DFT results

Calculations on the complex formed by substitutional beryllium on the boron site and a nitrogen monovacancy in h-BN (space group P63/mmc) (at the measured lattice, charge -1, spin 1/2, about C2v symmetry, nucleus: B with 3 N at 1.40 to 1.46 Å, 2.59 Å from the atom with the most spin, mean of 2 alike) with HSE06 (remark: in a test radical the isotropic part was over 25% off the all-electron value) yield a ¹¹B Fermi contact term A_iso of 1.74 MHz and an axial part b of the boron-11 hyperfine tensor (where A∥ = a + 2b) of 1.29 MHz. With r2SCAN on HSE06 geometries, we obtain for the complex formed by substitutional boron on the aluminum site and a nitrogen monovacancy in w-AlN (charge +2, spin 1/2, about Cs symmetry, nucleus: B with 3 N at 1.52 to 1.53 Å, part of the defect, 3.68 Å from the atom with the most spin) (remark: in a test radical the isotropic part was over 25% off the all-electron value) a ¹¹B Fermi contact term A_iso of 0.13 MHz and an axial part b of the boron-11 hyperfine tensor (where A∥ = a + 2b) of 0.71 MHz. Calculations on the complex formed by substitutional boron on the magnesium site and substitutional boron on the magnesium site in periclase (MgO) (charge -1, spin 1/2, about C2v symmetry, nucleus: B with 2 O at 1.44 to 1.50 Å, 1 B at 1.55 Å and 1 Mg at 2.39 Å, part of the defect and with the most spin, mean of 2 alike) with PBEsol on HSE06 geometries yield a ¹¹B Fermi contact term A_iso of -0.26 MHz, an axial part b of the boron-11 hyperfine tensor (where A∥ = a + 2b) of 25.2 MHz, a ¹¹B quadrupolar coupling constant C_Q of -2.41 MHz and a Voronoi spin population of the atom of 0.301 electrons. With DD-PBE0 on HSE06 geometries, we obtain for B on C's site next to B on C's site in C (space group Fd-3m) (charge -1, spin 1/2, about D3d symmetry, nucleus: B with 3 C at 1.56 Å and 1 B at 1.77 Å, part of the defect and with the most spin, mean of 2 alike) a ¹¹B Fermi contact term A_iso of 28.5 MHz, an axial part b of the boron-11 hyperfine tensor (where A∥ = a + 2b) of 29.2 MHz, a ¹¹B quadrupolar coupling constant C_Q of 1.97 MHz and a Voronoi spin population of the atom of 0.302 electrons. Calculations on the complex formed by substitutional aluminum on the silicon site and substitutional boron on the silicon site in sinoite (Si2N2O) (charge -1, spin 1/2, about C1 symmetry, nucleus: B with 1 O at 1.46 Å and 3 N at 1.57 to 1.62 Å, part of the defect, 1.62 Å from the atom with the most spin) with PBEsol on HSE06 geometries yield a ¹¹B Fermi contact term A_iso of -11.7 MHz, an axial part b of the boron-11 hyperfine tensor (where A∥ = a + 2b) of 1.66 MHz, a ¹¹B quadrupolar coupling constant C_Q of 0.30 MHz and a Voronoi spin population of the atom of -0.009 electrons.